Within r2SCAN+D4, PtTeSe (space group P3m1, #156) is found to have a computed bandgap energy of 0.0 eV.